[PBEsol on HSE06 geometries] tetragonal SrTiO3 (space group I4/mcm), Co on Ti's site, charge -1, spin 2, about C1 symmetry, nucleus: Ti with 6 O at 1.87 to 2.06 Å, 3.88 Å from the atom with the most spin (remark: not checked against measurements; the ground state is unsure; some of the distortion may be the host's own; the sign means little, as η is near 1): ⁴⁷Ti quadrupolar coupling constant = -4.67 MHz
[r²SCAN on HSE06 geometries] rutile TiO2, Fe_{Ti}, charge -1, spin 5/2, about D2h symmetry, nucleus: Ti with 6 O at 1.90 to 2.05 Å, 3.51 Å from the atom with the most spin, mean of 4 alike (remark: not checked against measurements): ⁴⁷Ti quadrupolar coupling constant = -14.2 MHz
[DD-PBE0 on HSE06 geometries] ZrHfO4 (space group #7), (Sc_{Hf} + Ti_{Hf}) complex, polar orthorhombic phase, Hf and Zr in alternate (001) planes, charge 0, spin 1/2, about C1 symmetry, nucleus: Ti with 7 O at 1.86 to 2.34 Å, part of the defect, 2.16 Å from the atom with the most spin (remark: not checked against measurements; a lower, rearranged state exists): ⁴⁷Ti quadrupolar coupling constant = 33.1 MHz
[PBEsol on HSE06 geometries] monoclinic ZrO2 (space group P21/c), F on O's site next to Ti on Zr's site, charge 0, spin 1/2, on the O site with 3 Zr at a mean 2.09 Å, about C1 symmetry, nucleus: Ti with 6 O at 2.03 to 2.27 Å and 1 F at 2.14 Å, part of the defect and with the most spin (remark: not checked against measurements): ⁴⁷Ti quadrupolar coupling constant = 42.9 MHz
[r²SCAN on HSE06 geometries] MgO, (Ti_{Mg} + H_{i}) complex, charge -1, spin 1, about C3v symmetry, nucleus: Ti with 1 H at 1.69 Å and 6 O at 2.23 to 2.25 Å, part of the defect and with the most spin (remark: not checked against measurements): ⁴⁷Ti quadrupolar coupling constant = -9.88 MHz
[r²SCAN on HSE06 geometries] GaAs, Ti_{i}, charge +2, spin 1, about C3v symmetry, nucleus: Ti with 4 Ga at 2.66 to 2.71 Å and 6 As at 2.79 to 2.87 Å, part of the defect and with the most spin (remark: not checked against measurements): ⁴⁷Ti quadrupolar coupling constant = 21.5 MHz
[PBEsol on HSE06 geometries] HfSiO4 (space group I41/amd), Ti on Hf's site, charge +1, spin 1/2, about C1 symmetry, nucleus: Ti with 7 O at 1.93 to 2.23 Å, part of the defect, 2.82 Å from the atom with the most spin (remark: not checked against measurements): ⁴⁷Ti quadrupolar coupling constant = 30.3 MHz
[HSE06] bixbyite In2O3 (space group #206), (Mg_{In} + Ti_{In}) complex, charge +1, spin 1/2, on the In site with 6 O at a mean 2.18 Å and the In site with 6 O at a mean 2.19 Å, about C1 symmetry, nucleus: Ti with 6 O at 1.93 to 2.06 Å, part of the defect, 1.93 Å from the atom with the most spin (remark: not checked against measurements; a lower, rearranged state exists): ⁴⁷Ti quadrupolar coupling constant = -16.5 MHz, quadrupolar asymmetry parameter ηQ = 0.55
[HSE06] ferroelectric orthorhombic HfO2, (F_{O} + Ti_{Hf}) complex, charge -1, spin 1, on the O site with 3 Hf at a mean 2.10 Å, about C1 symmetry, nucleus: Ti with 6 O at 2.16 to 2.39 Å and 1 F at 2.20 Å, part of the defect and with the most spin (remark: not checked against measurements; the electron may be partly the host's own): ⁴⁷Ti quadrupolar coupling constant = -24.5 MHz, quadrupolar asymmetry parameter ηQ = 0.19